DFT results

Task: estimate the DFT-LDA result for Al3 Mg1 (I4/mmm, No. 139) (cell parameters taken from VAl3).
Answer: density of states within about 0.2 eV of the Fermi level 0.338 states/eV per atom and mean Fermi velocity 12.78 10⁵ m/s